crystal	method	remark	BDE_298 [kJ mol⁻¹]
gas-phase reaction Zn(vinyl)Cl → ZnCl + vinyl	r2SCAN-D4//PBE0-D3(BJ)	not checked against measurements	319.1